DFT results

| Compound | Symmetry | Method | Result |
|---|---|---|---|
| NiRhCuAl | F$\bar{4}$3m, #216 | r2SCAN | interband ε2 (3 eV) 10; interband ε2 (5 eV) 6.5 |
| LaPt$_{2}$ZnGa$_{2}$ | P$\bar{3}$m1, #164 | r2SCAN | interband ε2 (0.5 eV) 70; interband ε2 (0.75 eV) 34; interband ε2 (1 eV) 19; interband ε2 (1.25 eV) 17; interband ε2 (1.5 eV) 15; interband ε2 (2 eV) 14 |
| Ga$_{2}$Sn$_{2}$Bi | P4/mbm, #127 | r²SCAN+rVV10 | interband ε2 (3 eV) 9.5; interband ε2 (5 eV) 2.1 |
| YbGa2 | P63/mmc | r2SCAN | interband ε2 (0.5 eV) 36; interband ε2 (0.75 eV) 34; interband ε2 (1 eV) 33; interband ε2 (1.25 eV) 23; interband ε2 (1.5 eV) 15; interband ε2 (2 eV) 47 |
| Mg$_{4}$Pd$_{2}$Zn | P4/mmm, #123 | r2SCAN | interband ε2 (0.5 eV) 57; interband ε2 (0.75 eV) 48; interband ε2 (1 eV) 38; interband ε2 (1.25 eV) 24; interband ε2 (1.5 eV) 15; interband ε2 (2 eV) 9.1 |
| TaPd2Se3 | P21/m | r²SCAN+rVV10 | interband ε2 (0.5 eV) 34; interband ε2 (0.75 eV) 16; interband ε2 (1 eV) 9.7; interband ε2 (1.25 eV) 7.0; interband ε2 (1.5 eV) 6.9; interband ε2 (2 eV) 11 |
| Hf$_{3}$GeC$_{2}$ | P6$_{3}$/mmc, #194 | r2SCAN | interband ε2 (0.5 eV) 24; interband ε2 (0.75 eV) 18; interband ε2 (1 eV) 19; interband ε2 (1.25 eV) 19; interband ε2 (1.5 eV) 21; interband ε2 (2 eV) 21 |
| BaRuZn$_{3}$ | Pm$\bar{3}$m, #221 | r2SCAN | interband ε2 (3 eV) 2.9; interband ε2 (5 eV) 7.7 |
| BaSr2CaIn4 | R-3m | r2SCAN | interband ε2 (0.5 eV) 57; interband ε2 (0.75 eV) 23; interband ε2 (1 eV) 17; interband ε2 (1.25 eV) 20; interband ε2 (1.5 eV) 20; interband ε2 (2 eV) 12 |
| Sc$_{2}$Pd$_{9}$Zn | P4/mmm, #123 | r2SCAN | interband ε2 (3 eV) 13; interband ε2 (5 eV) 6.6 |
| ordered CaPd$_{2}$Ge$_{0.5}$Si$_{1.5}$ | P$\bar{4}$m2, #115 | r2SCAN | interband ε2 (3 eV) 4.1; interband ε2 (5 eV) 6.4 |
| PdAl | P213 | r2SCAN | interband ε2 (0.5 eV) 17; interband ε2 (0.75 eV) 38; interband ε2 (1 eV) 44; interband ε2 (1.25 eV) 30; interband ε2 (1.5 eV) 26; interband ε2 (2 eV) 17 |
| Mg3IrAg2 | Cmmm | r2SCAN | interband ε2 (0.5 eV) 117; interband ε2 (0.75 eV) 55; interband ε2 (1 eV) 36; interband ε2 (1.25 eV) 25; interband ε2 (1.5 eV) 16; interband ε2 (2 eV) 11 |
| IrPtZnAl | P4mm, #99 | r2SCAN | interband ε2 (0.5 eV) 45; interband ε2 (0.75 eV) 42; interband ε2 (1 eV) 32; interband ε2 (1.25 eV) 29; interband ε2 (1.5 eV) 20; interband ε2 (2 eV) 15 |
| Nb$_{3}$Ga$_{2}$C | P4$_{1}$32, #213 | r2SCAN | interband ε2 (0.5 eV) 74; interband ε2 (0.75 eV) 38; interband ε2 (1 eV) 29; interband ε2 (1.25 eV) 33; interband ε2 (1.5 eV) 33; interband ε2 (2 eV) 26 |
| Ca$_{3}$LaRh$_{8}$ | R3m, #160 | r2SCAN | interband ε2 (3 eV) 13; interband ε2 (5 eV) 6.5 |